We ran PBEsol on Ag1 F6 Pb1 (space group P-1) and found that its N(E) within ~0.2 eV of E_F is 0.514 states/eV per atom.

When Fe2 Mo2 O7 (space group Fdd2) is calculated with r²SCAN, the net magnetic moment μ is 0.0 Bohr magnetons per atom.